[DFT (PBE)] iridium dioxide (IrO₂) in P4₂/mnm, #136, (100)-oriented surface, 17.9 Å film: DOS near EF (about ±0.2 eV) = 0.653 states/eV per atom
[revPBE] HfSn₂S₆, ultrathin sheet: IP = 6.74 eV